Simulation summary

GeV2O6 (Pnnm)
functional: r²SCAN
energy of formation: -2.35 eV per atom

PdRe2O8 (palladium rhenium oxide) (C2/m)
functional: r2SCAN+rVV10
energy of formation: -1.43 eV per atom